DFT results

At the r²SCAN level, H interstitial in an amorphous In-Ga mixed oxide (In:Ga = 2:1 by moles of metal) (q = -1, H–Ga = 1.77 Å, H–In = 1.88 Å, nearest O at 2.21 Å from H) (remark: a learned potential made the glass; this method's wavenumbers just missed their lab check) shows a highest harmonic vibrational frequency of H of 1388 cm-1 and a Bader net charge on hydrogen of -0.45 e.
At the dielectric-dependent r2SCAN hybrid on r2SCAN geometries level, N_i at the 30° Shockley partial in Si (#227) (Burgers vector 1/6⟨112⟩, line along ⟨110⟩, glide plane (111), core structure: glide set, with its core atoms paired along the line, one defect per 15.4 Å of line) (remark: the same calculation in r2SCAN missed its lab check) shows a defect–dislocation binding energy for q = 0, positive for attraction of 1.26 eV.
At the PBE0-D3(BJ) level, the gas-phase reaction CaMe2 → CaMe + Me shows a R(Ca-C_LG) in the reactant, LG = leaving group of 2.380 angstrom, a total Wiberg-Mayer bond order to the leaving ligand of 0.45, a relaxed bond force constant k_relaxed for the bond that dissociates of 104 N/m, a net Bader charge on the leaving group in the reactant of -0.76 e and an electronic dissociation energy to frozen fragments of 252 kJ/mol.
At the r2SCAN with HSE06 band edges level, a N-for-As substitution (NAs) in c-BAs shows a (-1/0) CTL above the VBM of 1.64 eV and a (-1/0) CTL below the CBM of 0.19 eV.